Calculated properties

## Re2Al (I4/mmm), stoichiometric crystal
r2SCAN + transition-state theory with r2SCAN vibrations results
remark: this method missed its lab check on diffusion in compounds; the path's top is no true saddle, so the barrier is a little low; a lower path may exist
E_a of Re net-transport diffusivity (not tracer) at 300 °C, ∥ c: 6.48 eV
base-10 logarithm of the net-transport diffusion coefficient of rhenium along [001], as distinct from its tracer value, in cm²/s at 100 °C: -86.5
base-10 logarithm of the net-transport diffusion coefficient of rhenium along [001], as distinct from its tracer value, in cm²/s at 300 °C: -56.0
base-10 logarithm of the net-transport diffusion coefficient of rhenium along [001], as distinct from its tracer value, in cm²/s at 400 °C: -47.5
D_0 of Re for net transport (not tracer), ∥ c: 10 cm²/s
V_a of D_Re parallel to the c-axis (net-transport diffusivity, not tracer): 0.89 atomic volumes